First-principles data

With WC, we obtain for C40 CrSi2 (+4.5% uniaxial strain along [11-20]) a calculated energy gap of 0.30 eV. In experiments on unstrained CrSi2 (C40 hexagonal, P6222), the band gap is 0.35 eV (indirect).

With DFT-HSE06, we obtain for ScInS2 (P63/mmc) (-3% biaxial strain in the (0001) plane) a calculated energy gap of 0.93 eV.

With DFT-r2SCAN, we obtain for Ga5LaRh (P4/mmm) a calculated energy gap of 0.00 eV.

Calculations on Mg5O6Zn (P4/mmm) (at 4.5 GPa) with r2SCAN0 yield a calculated energy gap of 6.10 eV.